First-principles data

K4CuAgSbBi in Cm, +1.5% uniaxial strain along [001], other dimensions held; r²SCAN; hole mass (harmonic mean over directions) 1.338 m_e; energy relative to the unstrained cell 0.536 meV/atom; uniaxial stress, positive in tension 0.415 GPa